gaseous GeN (name: germanium mononitride) was studied in PBE0-D3(BJ)//ωB97X-D3(BJ) (remark: not checked against measurements), where its vertical ionization energy equals 9.58 eV, its adiabatic IE equals 9.21 eV, its EA_v equals 2.56 eV, its adiabatic electron affinity equals 2.62 eV and its first VDE of the corresponding monoanion equals 2.65 eV.
wurtzite AlN with Zn on 8.33% of the cation sites and Hf on 8.33% of the cation sites ((0001) film at +3% biaxial strain, one quasi-random Al40Zn4Hf4N48 cell) was studied in r2SCAN+rVV10 (remark: not checked against measurements), where its piezoelectrically stiffened longitudinal sound velocity along the c axis equals 8.41 km/s.
the aluminum adatom on the calcium-terminated (100) face of C15-type Al₂Ca (ideal bulk truncation, energetically most favorable termination) was studied in RPBE + transition-state theory with r2SCAN vibrations (remark: the same calculation in r2SCAN missed its lab check on pure metals' adatoms; this ideal face wouldn't be stable in equilibrium), where its decimal logarithm of the defect diffusivity D_def in cm²/s at 300 °C for the faster of two mutually perpendicular directions in the surface plane equals -7.3, its stoichiometric-crystal log₁₀ of the surface mass-transport coefficient δD in cm³/s at 100 °C, along the easier of two perpendicular surface diffusion directions equals -22.7, its stoichiometric-crystal log₁₀ of the surface mass-transport coefficient δD in cm³/s at 300 °C, along the easier of two perpendicular surface diffusion directions equals -18.2 and its stoichiometric-crystal log₁₀ of the surface mass-transport coefficient δD in cm³/s at 400 °C, along the easier of two perpendicular surface diffusion directions equals -16.9.
Within HSE06 on r2SCAN geometries, a Ga atom (neighbours O at 1.85, 1.87, 1.99 and 2.30 Å; nearest metal Ga at 2.61 Å; 4.3 Å from the defect) at an O vacancy holding one H (charge 0; as H on metal; the missing O was bonded to 1 Ga and 3 Zn; nearest metals Zn at 1.5 Å, Ga at 2.1 Å, Zn at 2.6 Å, Zn at 3.1 Å and Ga at 3.2 Å) in amorphous multicomponent oxide with In, Ga and Zn cations in a mole ratio of 1:3:6 (remark: a learned potential made the glass; this form is never the stable one in HSE06) is found to have a s-channel spin population in the atom's projector augmented-wave sphere of 0.070 electrons, an α minus β p-electron population in the atom's PAW sphere of 0.077 electrons and a d spin density integrated over the atom's PAW sphere of 0.013 electrons.
The reaction Ti(NMe2)4 → Ti(NMe2)3* + NMe2* (Ti(NMe2)4 = tetrakis(dimethylamido)titanium) on bare ruthenium(0001) (1.01 nm² surface unit cell) was studied in rev-vdW-DF2//r2SCAN+rVV10 (remark: not checked against measurements), where its E(adsorbed products) − E(separated reactants) equals -2.64 eV.
the HF₂⁻-induced splitting of the Si–N bond of the water-solvated silicon nitride cluster Si(NHSiH₃)₂(NH₂)-NH₂ (microsolvated by 3 extra waters, 1 mol/L etchant, associative route) was studied in ωB97M-V/SMD//B3LYP-D4 (remark: this method missed its lab check), where its relative Gibbs energy of the pre-reactive complex (25 °C, separated reactants as zero) equals 21.8 kJ mol⁻¹, its Gibbs energy of activation Δ‡G for TS1 measured from the isolated reactants (formation of the Si-F bond, 25 °C) equals 32.6 kJ mol⁻¹, its ΔG(INT1, adduct) at 25 °C relative to separated reactants equals -23.8 kJ mol⁻¹, its second-intermediate free energy referenced to the free reactants (adduct, 25 °C) equals -24.2 kJ mol⁻¹, its free energy of the second transition state (Si–N bond breaking) relative to the isolated reactants at 25 °C equals -12.2 kJ mol⁻¹ and its ΔG(separated reactants → product complex) at 25 °C equals -55.0 kJ mol⁻¹.
Within DFT-r2SCAN, Cl_O in amorphous In-Ga-Zn-O (In:Ga:Zn = 2:2:1) (at an O site originally bonded to In at 2.12 Å, Zn at 2.13 Å, In at 2.19 Å, In at 2.25 Å, Fermi level at the conduction band minimum, against ½Cl2 and ½O2) (remark: a learned potential made the glass; not checked against measurements; one site in one model) is found to have a defect formation energy E^f[X^q] for q = +1 of 1.10 eV.
sphalerite-structure Ga₀.₇₅Sc₀.₂₅N:La (2.08 at.% of cations) (stress-free, Ga₃₅Sc₁₂LaN₄₈ SQS supercell, one configuration) was studied in DFT-PBEsol (remark: not checked against measurements), where its unit-cell parameter a equals 4.607 Å.